- Sc₃MgS₄ [I4/mmm]: DFT-r2SCAN states at the Fermi level 0.36 per eV per atom
- Au₃PtBa [P6₃/mmc]: DFT-r2SCAN states at the Fermi level 0.31 per eV per atom
- Sn₃Rh₄La₂As [P4̄m2]: DFT-r2SCAN states at the Fermi level 0.51 per eV per atom
- Ca3Pd2Ag7 [R-3m]: DFT-r2SCAN states at the Fermi level 0.42 per eV per atom